| compound | system | theory | remark | result |
|---|---|---|---|---|
| surface reaction CHCHCHCHCH_ads → CHCHCH_ads + C2H2_ads at the Co/Si-terminated (110) surface of CoSi2 | - | optB88-vdW//rev-vdW-DF2 | not checked against measurements | ΔrE for separately adsorbed species -0.90 eV |
| the reaction SiClOCH(CH3)2* → CH3CH(CH3)O* + SiCl* on Si/Ti-terminated C54-TiSi2(131) (axes a < b < c) | - | rev-vdW-DF2 | not checked against measurements | ΔrE for separately adsorbed species 0.03 eV |
| surface reaction AlH(CH3)I* → Al(CH3)I* + H* over η2-CuAl(001) (Al/Cu termination, b < c < a setting) | - | optB88-vdW//rev-vdW-DF2 | this method puts whole depositions too far uphill | ΔrE for separately adsorbed species 0.30 eV |
| Cl-terminated (-111) surface of monoclinic HfO2 with 9.2 Cl atoms per nm² | ligand transfer Cl* + Zn(CH3)2 → CH3* + ZnCl(CH3), which hands CH3 to a top Hf atom (originally bonded to 4 O and 3 Cl), surface area of 1.31 nm² per cell | r²SCAN+rVV10 | not checked against measurements; a far lower form of the product probably exists; includes the strain of a crowded layer | ΔE_rxn (separated reactants → adsorbed products, before desorption) 0.49 eV |
| hexagonal La2O3(0001) with no adsorbates | etch step *La + *OH + HF(g) → *La-F + H2O(g) (HF turning OH into H2O; once the site has reacted with 1 HF), simulation cell of 1.20 nm² | r²SCAN+rVV10 | not checked against measurements | ΔE (separated reactants → separated products) -0.74 eV |
| the reaction MoI* → Mo* + I* on Si-terminated Mo3Si(110) precovered with 11.8 Si per nm² | 1.35 nm² cell | optB88-vdW//rev-vdW-DF2 | this method puts whole depositions too far uphill; the surface itself rearranges | ΔrE for separately adsorbed species 0.43 eV |
| CH3CHI* → CH2CHI* + H* on Cu(111) | - | optB88-vdW//rev-vdW-DF2 | not checked against measurements | ΔrE for separately adsorbed species 0.63 eV |
| loss of one H atom from adsorbed HfH(NH2)Cl to the Hf/N-terminated HfN(100) surface, leaving Hf(NH2)Cl* and H* | - | rev-vdW-DF2 | this method puts whole depositions too far uphill | ΔrE for separately adsorbed species 0.36 eV |
| porous organosilicate glass (SiCOH) with two methyl groups to three Si (modelled as Si27C18O45H54) | reaction Si-CH3 + H2S → Si-SH + CH4 of one molecule with one Si-CH3 bond, at one 1.84 Å bond picked for a low product, with the attacked Si bonded to 3 O and 1 C, and the leaving C to 3 H and 1 Si at angles of 109°, 111° and 113° to the bond | r²SCAN on r²SCAN+rVV10 geometries | the same calculation in r2SCAN+rVV10 missed its lab check on reaction energies; the glass is a bond-switching model | energy change on reaction (starting from the free gas and the empty glass, by-product lost to the gas phase, negative if energetically favoured) -0.69 eV |
| (0001) surface of AlN, hydrogen-terminated away from the reaction site | reaction GaCl3(g) + NH2* → NH(GaCl2)* + HCl(g) (exchange with a surface group; the two bonds swap partners) at a surface Al atom, θ(H) = 3/4, H adsorbed on a neighbouring Al atom, in-plane cell area 1.00 nm² | ωB97M-V//r²SCAN+rVV10 | not checked against measurements; the surface rearranged as it relaxed | ΔE_rxn from the separated reactants to the separated products -0.67 eV |
| amorphous SiBCN with 8 at.% H (Si28B24N54C8H10 model) | reaction Si-N + HBr → Si-Br + H-N of one molecule with one Si-N bond, at one 1.66 Å bond picked as typical, with the attacked Si bonded to 3 N and 1 C, and the leaving N to 1 B and 1 Si at an angle of 144° to the bond | r²SCAN+rVV10 | this method missed its lab check on reaction energies; the glass is a bond-switching model; other bonds change too; this glass's gap and easiest reactions may be those of defects; the molecule splits at another bond first; the attacked bond doesn't fully break | reaction energy ΔE referenced to the isolated molecule and the bare glass, negative if favorable 2.58 eV |
| Mo(C6H6)2* dissociation to Mo(C6H6)* and C6H6* on the silicon-terminated hexagonal MoSi2(10-11) surface | - | rev-vdW-DF2 | this method puts whole depositions too far uphill | ΔrE for separately adsorbed species -2.14 eV |